DFT results

According to DFT (PBEsol), the (001) face of tetragonal vanadium molybdenum oxide (V₂MoO₆) [#136] (8.2 Å film) has a work function of 4.34 eV. At the DFT (r2SCAN) level, a (110) film of PdNi4 (about 9 Å thick ({100} on the underlying cubic axes), with Au for the outermost Pd) shows a work function of 4.99 eV. At the r2SCAN+SOC level, the (100) face of tetragonal LaPdGeN [#129] (7.9 Å film) shows a work function of 2.84 eV. According to AM05, the (010) face of orthorhombic intermetallic Co₂PtNi₄ [#44] (7.0 Å film) has a work function of 4.62 eV. At the DFT (r2SCAN) level, the (110) face of tetragonal intermetallic TaPd [#123] (9.8 Å film) shows a work function of 4.27 eV. According to DFT (PBEsol), the (10-10) face of rhombohedral lanthanum silver aluminum germanide (LaAgAl₄Ge₂) [#166] (6.1 Å film) has a work function of 3.94 eV. According to r2SCAN+rVV10, a sheet of TaSnSSe3 [Pm] (2 layers) (remark: doubtful) has a work function of 5.30 eV. At the DFT (LDA) level, a sheet of tetragonal hafnium tantalum selenide (HfTaSe) [#129] (1 layer) shows a work function of 4.26 eV. According to hybrid DFT (HSE06), the (110) surface of RuRh4Al5 [P4/mmm] (6.3 Å film) has a work function of 4.72 eV. At the r2SCAN+SOC level, the (0001) face of hexagonal intermetallic Ca₃Sn [#194] (11.1 Å film) shows a work function of 3.09 eV. According to mBEEF, the (10-10) face of trigonal intermetallic LaScPd₂Ga₂ [#164] (3.8 Å film) has a work function of 4.20 eV. At the DFT (PBEsol) level, a (001) film of manganese aluminum germanide (MnAl₂Ge) (about 8 Å thick (on the ordered crystal's own axes), with Ga for the outermost Al) shows a work function of 4.36 eV.